Calculated properties

compound, symmetry, method, DOS within ~0.2 eV of EF [states/eV per atom]
Sc-Pt-Ga compound ScPt2Ga, Cmcm, HSE12s, 0.343